Computed values

| compound | symmetry | functional | remark | resistivity at 300 K [μΩ cm] |
|---|---|---|---|---|
| ZrWC | P3m1 | PBEsol | doubtful | 144 |